crystal; case; method; remark; IR intensity per cell from the dynamic dipole normal to the surface [km/mol]
α-cristobalite SiO2(101) with a single-silanol density of 4.9 nm⁻²; "band of the Hf-O stretch of OH bonded to Hf (mixed with the Hf-O stretch of O bonded to Hf and Ti; Hf-O stretch of OH bonded to Hf and Ti; one mode per cell) at the reacting site after the step Hf-O-H* + TiCl4 → Hf-O-TiCl3* + HCl (earlier: HfCl4 binds at O-H and loses Cl as HCl, then H2O replaces the grafted group's Cl with OH, releasing HCl (three times)), 1.6 nm² cell"; r2SCAN+rVV10; "not checked against measurements; the product may have lower forms; less sure, as it couples to atoms that were held"; 0.4